Computed values

When the reaction NH2NH* → NH2* + NH* on N/Ti-terminated TiN(100) is calculated with harmonic transition-state theory on optB88-vdW//rev-vdW-DF2 (remark: the same calculation in rev-vdW-DF2 missed its lab check on barriers), the log10 of the forward rate coefficient in s⁻¹ at 200 °C is 5.8, the log10 of the forward rate coefficient in s⁻¹ at 300 °C is 7.2, the log10 of the forward rate coefficient in s⁻¹ at 400 °C is 8.2 and the base-10 logarithm of the per-site reverse rate constant in s⁻¹ at 300 °C and unit coverages is -1.9.
When a 5-layer stack of H-MoTe2 in AbA CaC AbA CaC AbA stacking (bottom-up stacking notation, uppercase anions) is calculated with r2SCAN+rVV10 (remark: not checked against measurements), the atom-averaged electrostatic potential of layer 2 minus that of layer 1 (counting from the bottom) is 54.9 mV, the transferred electron density Δn from layer 1 (lower) to layer 2 (upper) is -1.64 ×10¹² cm⁻², the atom-averaged electrostatic potential of layer 3 minus that of layer 2 (counting from the bottom) is -47.7 mV, the transferred electron density Δn from layer 2 (lower) to layer 3 (upper) is 1.58 ×10¹² cm⁻², the atom-averaged electrostatic potential of layer 4 minus that of layer 3 (counting from the bottom) is 47.7 mV and the transferred electron density Δn from layer 3 (lower) to layer 4 (upper) is -1.58 ×10¹² cm⁻².
We ran ωB97M(2)//PBE0-D3(BJ) on the gas-phase reaction Zr(GeH3)(NMe2)3 → Zr(NMe2)3 + GeH3 (remark: not checked against measurements) and found that its bond dissociation enthalpy at 298 K is 286.4 kJ/mol.
We ran HSE06-D3(BJ)//r2SCAN+rVV10 on the etch step (*N)2(*NH)Sn(NH2) + HF(g) + H2O(g) → (*N)2(*NH)SnF + H2O(g) + NH3(g) (HF replacing NH2, with H2O as the proton's relay; Sn in place of the reacting Si atom) on β-Si3N4(0001) with 6.0 NH2 and 6.0 NH per nm² (1.50 nm² cell) and found that its calculated gap between the highest occupied and lowest unoccupied levels of the thin slab before reaction, including surface states is 4.05 eV, its E_HOMO − E_vac of the slab before reaction is -4.85 eV, its E_LUMO (slab, before reaction, vs. vacuum) is -0.80 eV, its calculated electronic gap of the thin product slab (surface states included, no gas-phase products present) is 4.32 eV, its E_HOMO − E_vac of the slab (after the step, any gaseous product desorbed) is -5.14 eV and its bottom of the slab's unoccupied states relative to vacuum at the end of the step, with any evolved gas removed is -0.83 eV.
When a Ga atom (bonded to 4 O at 1.83 to 1.88 Å) (the higher in coupling of 2 such) in amorphous In-Ga-Zn-O (In:Ga:Zn = 1:2:1) (undefected host, quenched structure no. 2) is calculated with r2SCAN with semicore states (remark: such values missed their lab check; a learned potential made the glass), the nuclear quadrupole coupling constant C_Q of ⁷¹Ga is 12.6 MHz.
We ran DFT (PBEsol) on wurtzite GaN with Mg on 4.17% of the cation sites and O on 4.17% of the anion sites (stress-free, single Ga₄₆Mg₂N₄₆O₂ special quasirandom structure, collective polarization reversal through the hexagonal-BN-like intermediate) (remark: not checked against measurements) and found that its polarization switching barrier is 425.6 meV per formula unit and its E_reversed − E_initial (dopants fixed in place) is 0.4 meV per formula unit.
We ran transition-state theory on rev-vdW-DF2//r2SCAN+rVV10 on the etch step (*Si)2(*SiF)Si• + C2F6(g) → (*Si)2(*SiF)SiF + CF3(CF2)(g) (the dangling bond taking F from C2F6) on dimer-reconstructed Si(100)-(2×1) surface with each dimer atom capped by one F (1.18 nm² surface cell) (remark: r2SCAN+rVV10 missed its lab check on barriers; its electronic state is in doubt; semilocal DFT tends to lower or remove radicals' barriers) and found that its log10 r (r in s⁻¹ per free site) from the gas phase at 1 Torr, 25 °C is -9.0, its log10 r (r in s⁻¹ per free site) from the gas phase at 1 Torr, 250 °C is -4.2, its log10 r (r in s⁻¹ per free site) from the gas phase at 1 Torr, 600 °C is -1.4, its common logarithm of the elementary-step rate constant in s⁻¹ at 25 °C, referenced to the adsorbed state is -0.9 and its common logarithm of the elementary-step rate constant in s⁻¹ at 250 °C, referenced to the adsorbed state is 5.1.
We ran harmonic transition-state theory on r2SCAN+rVV10//rev-vdW-DF2 on the reaction Mo((CH3)3CN)2(N(CH3)2)* → Mo((CH3)3CN)(N(CH3)2)* + (CH3)3CN* on Mo(110) (remark: the same calculation in rev-vdW-DF2 missed its lab check on barriers; the saddle has no imaginary mode on a rigid slab) and found that its log10 of the forward rate coefficient in s⁻¹ at 200 °C is 8.1, its log10 of the forward rate coefficient in s⁻¹ at 300 °C is 8.9, its log10 of the forward rate coefficient in s⁻¹ at 400 °C is 9.5 and its base-10 logarithm of the per-site reverse rate constant in s⁻¹ at 300 °C and unit coverages is -1.7.
When polar orthorhombic (Pca21) HfO2 with Gd on 6.25% of the cation sites and compensating vacancies on 1.56% of the O sites ((111) film at +1% biaxial strain, one quasi-random Hf30Gd2O63 cell) is calculated with r2SCAN+rVV10, the effective coordination number of gadolinium is 6.4, the average bond length of Gd is 2.300 Å, the effective coordination number of hafnium is 6.6, the average bond length of Hf is 2.135 Å, the effective coordination number of oxygen is 3.4 and the average bond length of O is 2.140 Å.
We ran DFT (r2SCAN) on F on O's site in amorphous In-Ga-Zn oxide (In:Ga:Zn = 3:2:1) (at an O site originally bonded to Ga at 1.84 Å, In at 2.08 Å, In at 2.11 Å, Fermi level at the conduction band minimum, against ½F2 and ½O2) (remark: a learned potential made the glass; not checked against measurements; one site in one model) and found that its formation energy in charge state +1 is -1.28 eV.
When the reaction of AlCl₃ with Si₂H₆ to form Al(SiH₃)Cl₂ and SiH₃Cl in the gas phase is calculated with CCSD(T)//ωB97X-D3(BJ) (remark: not checked against measurements; part of the path wasn't followed, so the barrier may be higher), the enthalpy barrier at 298 K with respect to the free reactants on the singlet potential energy surface is 124.0 kJ/mol.
We ran RPBE-D3//r2SCAN+rVV10 on SiMe3(NMe2) adsorbed on hydroxylated wurtzite ZnO(0001), with 5.6 bridging OH per nm² (molecular adsorption, coverage 0.92 nm⁻²) (remark: not checked against measurements; the slab has an unscreened polarization field; a bond of the surface opens) and found that its adsorption energy, negative when adsorption is favourable is -1.16 eV.
When the gas-phase reaction TaI5 → TaI4 + I is calculated with a collision-limit estimate on r2SCAN-D4//PBE0-D3(BJ) (remark: not checked against measurements), the log₁₀ of the upper-bound high-pressure-limit rate coefficient in s⁻¹ at 200 °C is -3.3, the log₁₀ of the upper-bound high-pressure-limit rate coefficient in s⁻¹ at 300 °C is 0.3 and the log₁₀ of the upper-bound high-pressure-limit rate coefficient in s⁻¹ at 400 °C is 2.8.
When gaseous MeNO2 (name: nitromethane) is calculated with CCSD(T)//ωB97X-D3(BJ) (remark: not checked against measurements), the vertical photodetachment energy of the anion is 0.78 eV.
We ran hybrid DFT (HSE06) on Zr on Hf's site in monoclinic HfO2 (space group P21/c) (net spin 0 μB at charge 0 and 1 μB at charge -1) (remark: such values missed their lab check) and found that its reorganization energy in charge state 0, from the optimized geometry of charge state -1 is 0.89 eV, its HR factor, q = 0, starting at the q = -1 geometry is 19, its effective mode energy in charge state 0, one-dimensional 0/-1 configuration coordinate is 40 meV and its effective mode energy in charge state -1, one-dimensional 0/-1 configuration coordinate is 35 meV.
We ran hybrid DFT (HSE06) on Ca on Si's site in 4H-SiC (space group P63mc) (on the quasi-cubic site of Si, net spin 2 μB at charge 0 and 1 μB at charge -1) (remark: the spin is unsure; such energies were too low in their lab check) and found that its vertical emission energy for radiative electron capture at charge state 0 is 1.68 eV, its Franck-Condon photoionization energy for electron release from charge -1 is 2.43 eV, its vertical emission energy for radiative capture of a hole by the defect in charge state -1 is 0.71 eV and its vertical excitation energy from the VBM to the defect level, initial charge state 0 is 1.46 eV.